Calculated properties

[ωB97X-D3(BJ)] gaseous GaMe2(hfac)⁺, doublet, cation of: (hexafluoroacetylacetonato)dimethylgallium: ZPE correction = 3.781 eV
[ωB97X-D3(BJ)] gaseous IrF3Cl⁻, triplet, anion of: chlorotrifluoroiridium: ZPE correction = 0.193 eV, lowest harmonic wavenumber ν̃_min = 145 cm-1, highest harmonic vibrational frequency = 642 cm-1
[ωB97X-D3(BJ)] gaseous WO2(NMe2)⁻, singlet, anion of: (dimethylamido)dioxotungsten: ZPE correction = 2.383 eV
[ωB97X-D3(BJ)] gaseous Ta(NEt)I3⁻, doublet, anion of: (ethylimido)triiodotantalum: ZPE correction = 1.975 eV
[ωB97X-D3(BJ)] gaseous SiMe3(NHMe), name: trimethyl(methylamino)silane: ZPE correction = 4.514 eV
[ωB97X-D3(BJ)] gaseous TaCl4(NC4H8)⁺, doublet, cation of: tetrachloro(pyrrolidino)tantalum: ZPE correction = 3.389 eV
[ωB97X-D3(BJ)] gaseous HfCl(NH3), name: amminechlorohafnium: ZPE correction = 1.026 eV, lowest harmonic wavenumber ν̃_min = 17 cm-1, highest harmonic vibrational frequency = 3549 cm-1
[ωB97X-D3(BJ)] gaseous InCl3(NCMe)⁻, doublet, in loosely held pieces, anion of: (acetonitrile)trichloroindium: ZPE correction = 1.339 eV
[ωB97X-D3(BJ)] gaseous SiF3(NHtBu)⁺, doublet, cation of: (tert-butylamino)trifluorosilane: ZPE correction = 4.036 eV
[ωB97X-D3(BJ)] gaseous Hhfac⁺, doublet, cation of: hexafluoroacetylacetone (enol): ZPE correction = 2.078 eV
[ωB97X-D3(BJ)] gaseous Ni(PH3)⁺, doublet, cation of: (phosphine)nickel: ZPE correction = 0.749 eV, lowest harmonic wavenumber ν̃_min = 308 cm-1, highest harmonic vibrational frequency = 2551 cm-1
[ωB97X-D3(BJ)] gaseous Co(EtCp)⁺, quartet, cation of: (ethylcyclopentadienyl)cobalt: ZPE correction = 3.827 eV